Calculated properties

compound  symmetry  method  polycrystalline shear modulus in the Voigt-Reuss-Hill approximation [GPa]  Young's modulus (Voigt–Reuss–Hill average) [GPa]  Voigt-Reuss-Hill Poisson ratio ν<sub>VRH</sub>  speed of sound (longitudinal, polycrystalline) [km s⁻¹]  transverse elastic wave velocity in the polycrystal [km s⁻¹]  Debye temperature from elastic constants [K]
TiTaNi  Fmmm, no. 69  SevenNet-l3i5 (machine-learned potential)  39.83  111.3  0.398  4.728  1.950  265.3